Mg30FeNbO32 in P4/mmm, No. 123
functional: r²SCAN+U
theoretical Eg: 1.4 eV